RPBE//r²SCAN+rVV10 predicts that the removal of one surface atom as Ti(g) on TiN(111), with a full layer of O in the places of the next N, after adsorbing 9.7 Cl per nm² (0.93 nm² cell) (remark: not checked against measurements; a rebuilt layer, which a real surface needn't reach; an upper bound) has a removal energy (at the easiest site found, with any ligands taken from the surface) of 11.78 eV.
RPBE//r²SCAN+rVV10 gives the removal of one surface atom as GeI(g) on Si0.5Ge0.5(100)-(2×1) with one H per dimer atom, after I substitution of 1.6 H per nm² (1.23 nm² cell) (remark: not checked against measurements; an upper bound; one random arrangement of the alloy) a removal energy (at the easiest site found, with any ligands taken from the surface) of 4.02 eV.
r²SCAN+rVV10 gives the removal of one surface atom as SiCl4(g) on Si(110) with a full top-site H termination (one H per top Si atom) after adsorbing 3.2 HCl per nm² (1.25 nm² cell) (remark: not checked against measurements; a rebuilt layer, which a real surface needn't reach; an upper bound) a removal energy (at the easiest site found, with any ligands taken from the surface) of 2.75 eV.
HSE06//r²SCAN+rVV10 predicts that the removal of one surface atom as AlF3(g) on initially bare α-Al2O3(0001) with 2.9 × 10¹⁴ O atoms/cm² each replaced by 2 F (1.37 nm² cell) (remark: not checked against measurements; an upper bound) has a removal energy (at the easiest site found, with any ligands taken from the surface) of 5.08 eV.
RPBE//r²SCAN+rVV10 gives the removal of one surface atom as AlH3(g) on initially bare Al(111), after adsorbing 10.9 H per nm² (0.83 nm² cell) (remark: not checked against measurements; a rebuilt layer, which a real surface needn't reach; an upper bound) a removal energy (at the easiest site found, with any ligands taken from the surface) of 1.12 eV.
r²SCAN+rVV10 gives the removal of one surface atom as H2O(g) on hydroxylated (111) surface of MgO bearing 13.1 bridging OH groups per nm², following uptake of 6.6 HF molecules per nm² (0.92 nm² cell) (remark: not checked against measurements; a rebuilt layer, which a real surface needn't reach; an upper bound) a removal energy (at the easiest site found, with any ligands taken from the surface) of 0.75 eV.
RPBE//r²SCAN+rVV10 gives the removal of one surface atom as MoF6(g) on initially bare Mo(100), after adsorbing 20.2 F per nm² (0.79 nm² cell) (remark: not checked against measurements; a rebuilt layer, which a real surface needn't reach; an upper bound; r2SCAN+rVV10's magnetism here may be an artefact) a removal energy (at the easiest site found, with any ligands taken from the surface) of 0.22 eV.
HSE06//r²SCAN+rVV10 predicts that the removal of one surface atom as GeF2(g) on HF-covered Ge(100), 4.7 molecules/nm² adsorbed on the clean p(2×2) buckled-dimer reconstruction (1.28 nm² cell) (remark: not checked against measurements; a rebuilt layer, which a real surface needn't reach; an upper bound) has a removal energy (at the easiest site found, with any ligands taken from the surface) of 1.79 eV.
HSE06//r²SCAN+rVV10 predicts that the removal of one surface atom as H2O(g) on rearranged form of bare monoclinic HfO2(001), after adsorbing 11.4 HF per nm² (1.05 nm² cell) (remark: not checked against measurements; a rebuilt layer, which a real surface needn't reach; an upper bound) has a removal energy (at the easiest site found, with any ligands taken from the surface) of 0.57 eV.
rev-vdW-DF2//r²SCAN+rVV10 gives the removal of one surface atom as WH(g) on H-adsorbed W(110) (θ = 28.3 H/nm², initially adsorbate-free surface) (0.85 nm² cell) (remark: not checked against measurements; an upper bound) a removal energy (at the easiest site found, with any ligands taken from the surface) of 8.12 eV.
RPBE//r²SCAN+rVV10 predicts that the removal of one surface atom as RuO3(g) on O-adsorbed Ru(10-10) (θ = 26.2 O/nm², initially adsorbate-free surface) (0.92 nm² cell) (remark: not checked against measurements; a rebuilt layer, which a real surface needn't reach; an upper bound; r2SCAN+rVV10's magnetism here may be an artefact) has a removal energy (at the easiest site found, with any ligands taken from the surface) of 3.80 eV.
r²SCAN+rVV10 predicts that the removal of one surface atom as Cu(g) on initially bare Cu(111), after adsorbing 18.2 S per nm² (0.66 nm² cell) (remark: not checked against measurements; a rebuilt layer, which a real surface needn't reach; an upper bound) has a removal energy (at the easiest site found, with any ligands taken from the surface) of 4.58 eV.